Q: What does GGA-PBEsol give for the LuAuAl2(110) surface (space group #123)?
A: The surface formation energy is 1.2 J m⁻².

Task: estimate the r2SCAN+rVV10 result for the Na3SeS2(10-12) surface (space group #189).
Answer: surface formation energy 0.4 J m⁻²

Task: estimate the r²SCAN result for the Co6Pt2Si(310) surface (space group #63).
Answer: surface formation energy 1.9 J m⁻²

Task: estimate the GGA-PBEsol result for the Ti2WNi(331) surface (space group #225) (spin polarization neglected).
Answer: surface formation energy 2.7 J m⁻²

Q: What does r2SCAN+rVV10 give for the BeF2(001) surface (space group #12)?
A: The surface formation energy is 0.4 J m⁻².

Q: What does r²SCAN give for the Rh4CdZnTe2(001) surface (space group #139)?
A: The surface formation energy is 0.1 J m⁻².

Q: What does r2SCAN+rVV10 give for the (116) surface of VGaAl2 (space group I4/mmm)?
A: The surface formation energy is 1.5 J m⁻².

Q: What does GGA-PBEsol give for the Zr3Ir3SiP2(11-20) surface (space group #189)?
A: The surface formation energy is 2.2 J m⁻².